First-principles data

| Formula | Space group | Case | Method | Remark | ²⁷Al isotropic hyperfine coupling constant [MHz] | b(²⁷Al) = (A$_{∥}$ − A$_{iso}$)/2 [MHz] |
|---|---|---|---|---|---|---|
| 2H-aluminum nitride | - | C$_\text{N}$, charge +1, spin 1, about C1 symmetry, nucleus: Al with 3 N at 1.85 Å and 1 C at 2.15 Å, 2.15 Å from the atom with the most spin | PBEsol on HSE06 geometries | the isotropic part lacks core polarization | -3.27 | 6.54 |
| α-aluminum oxide | R$\bar{3}$c | N$_\text{O}$–C$_\text{O}$ pair, charge 0, spin 1/2, about C1 symmetry, nucleus: Al with 5 O at 1.87 to 2.00 Å and 1 C at 2.04 Å, 2.04 Å from the atom with the most spin | r2SCAN on HSE06 geometries | the isotropic part lacks core polarization | 38.8 | 6.04 |
| diamond cubic silicon | Fd$\bar{3}$m | V$_\text{Si}$–Al$_\text{Si}$ pair, charge -1, spin 1, about D3d symmetry, nucleus: Al with 6 Si at 2.74 to 2.76 Å, part of the defect, 2.74 Å from the atom with the most spin | hybrid DFT (HSE06) | the ground state is unsure; the isotropic part lacks core polarization | -75.9 | 0.79 |
| InGaZnO4 | P2/m | Al on Zn's site next to a vacancy of Zn, Ga and Zn ordered in rows, charge 0, spin 1/2, about C1 symmetry, nucleus: Al with 5 O at 1.81 to 1.98 Å, part of the defect, 4.08 Å from the atom with the most spin | hybrid DFT (HSE06) | this charge is never the stable one; the isotropic part lacks core polarization | -0.15 | 0.25 |